Task: estimate the HISS result for a substitutional tungsten dopant (W_C) in diamond (C) (μ_tot(q = -2) = 0 μB, μ_tot(q = -3) = 1 μB) (remark: an unsure charge correction; such values missed their lab check).
Answer: reorganization energy in charge state -2, from the optimized geometry of charge state -3 0.26 eV, Huang–Rhys S of the final charge state -2 after a vertical transition at the geometry of charge state -3 8.0, effective phonon energy ħΩ in charge state -2, along the -2/-3 configuration coordinate 33 meV, reorganization energy in charge state -3, from the optimized geometry of charge state -2 0.50 eV, Huang–Rhys S of the final charge state -3 after a vertical transition at the geometry of charge state -2 15 and effective phonon energy ħΩ in charge state -3, along the -2/-3 configuration coordinate 34 meV

Q: What does r2SCAN give for a Hf atom (bonded to 6 O at 2.03 to 2.29 Å; 2.2 Å from the defect's centre; 3.2 Å into the monoclinic HfO2(010) from the electrode's outer plane) at an O vacancy (4.3 Å into the monoclinic HfO2(010) from the electrode's outer plane) in a stack of Mo(110)–monoclinic HfO2(010)–Mo(110) junction with O added at an areal density of 5.6 nm⁻² (remark: one small model of the interface; a lower structure may be missing)?
A: The net atomic charge of Hf from Bader analysis of the ground state is 2.15 e and the electron gain on the core-hole atom in bands within about 1 eV of the Fermi level is 0.16.

Task: estimate the HSE06 on r2SCAN geometries result for Cd on In's site at the P core of the 90° Shockley partial in InP [F-43m] (Burgers vector 1/6⟨112⟩, line along ⟨110⟩, glide plane (111), core structure: glide set, with the double-period reconstruction, one defect per 16.7 Å of line) (remark: the same calculation in r2SCAN missed its lab check in Si; includes the potential of a charged line, which depends on the cell).
Answer: defect–dislocation binding energy at EF = EV + 0.55 eV, positive for attraction 0.62 eV and defect–dislocation binding energy at EF = EV + 1.35 eV, positive for attraction 0.62 eV

Task: estimate the HSE06 on r2SCAN geometries result for an O atom (bonded to 1 In and 3 Zn; 3.43 Å from the defect) at an O vacancy (charge +2; the missing O was bonded to 3 In and 1 Zn; nearest metals In at 2.3 Å, Zn at 2.4 Å, In at 2.7 Å, In at 2.8 Å and In at 3.0 Å) in amorphous indium zinc oxide with an atomic In:Zn ratio of 2:1 (remark: such values missed their lab check; a learned potential made the glass; includes a lasting rearrangement of the glass).
Answer: C_Q(¹⁷O) 2.07 MHz

Q: What does ωB97X-D3(BJ) give for the transition state of the gas-phase silylation Pt(CH3)2(cod) + SiH2Cl2 → Pt(SiHCl2)(CH3)(cod) + CH4 (singlet path, step 2 of 2; cod: 1,5-cyclooctadiene)?
A: The Pt–C distance (bond broken in the reaction) is 2.26 Å, the Mayer bond order for the platinum–carbon bond that undergoes cleavage in the reaction is 0.58, the H–Si distance (bond broken in the reaction) is 2.80 Å, the Mayer bond order for the hydrogen–silicon bond that undergoes cleavage in the reaction is 0.04, the platinum–silicon distance for the bond that the reaction forms is 2.36 Å and the Pt–Si Mayer BO (bond made in the reaction) is 0.75.

Q: What does PBEsol on r2SCAN geometries give for a single interstitial Y atom in a-Ni55W45 (relaxed from the largest voids, site-averaged) (remark: not checked against measurements; a learned potential made the glass; other atoms move most in some hops)?
A: The dissolution energy at the saddle point of the lowest-barrier hop, relative to bulk Y is 3.06 eV.

Q: What does PBEsol on HSE06 geometries give for the magnesium–carbon complex (Mg_Hf–C_O) in m-HfO2 (charge +1, spin 1/2, on the O site with 3 Hf at a mean 2.08 Å, about C1 symmetry, nucleus: O with 1 C at 1.43 Å, 2 Hf at 2.19 to 2.21 Å and 1 Mg at 2.46 Å, 1.43 Å from the atom with the most spin)?
A: The isotropic part of the ¹⁷O hyperfine tensor is -4.16 MHz, the uniaxial hyperfine constant b of the oxygen-17 nucleus (A∥ = a + 2b) is -16.5 MHz, the ¹⁷O quadrupolar coupling constant CQ is -6.76 MHz and the site spin magnetisation (Voronoi-cell integration) is 0.100 electrons.

Q: What does HSE06 on r2SCAN+rVV10 geometries give for Sc/Cl co-doped Hf0.5Zr0.5O2 (antipolar o-phase, Pbca, 6.25% Sc on cation sites, 3.12% Cl on anion sites) (fully relaxed Hf15Zr15Sc2O62Cl2 supercell, one special quasi-random structure) (remark: not checked against measurements)?
A: The energy referenced to the polar Pca21 structure is -12.5 meV per formula unit.